Computed values

Formula, Space group, Functional, Remark, m_e* [m0]
ZrSi2C3, Pmm2, DFT (r2SCAN), -, 0.37
barium lutetium oxide (Ba2Lu2O5), P4/mmm, r2SCAN+D4, -, 0.68
Al3PAsSb, P3m1, DFT-PBEsol, doubtful: the gap is so narrow that the bands may be inverted, 0.35
PbSnSi2O8, Cmmm, DFT-PBEsol, -, 0.21
RbNa2AgS2, Pnnm, DFT-PBEsol, -, 0.49
cesium potassium gallium iodide (Cs2K2GaI5), C2, DFT (r2SCAN), doubtful, 0.71
KNaZn2P2, P4mm, DFT-PBEsol, -, 0.25
sodium lithium thallium iodide (Na2LiTlI4), Cmmm, DFT-PBEsol, -, 0.37
MgYNS, R-3m, r2SCAN+D3(BJ), -, 0.56
cesium rubidium gallium fluoride (Cs2RbGaF6), R-3, vdW-DF, -, 0.51
MgZn2C3N6, C2/m, DFT-PBEsol, doubtful: it relaxed to a cell whose proportions differ from the given one's by over 8%, 0.78
Ba2AlNbO6 (barium aluminum niobate), Fm-3m, DFT (r2SCAN), doubtful, 1.08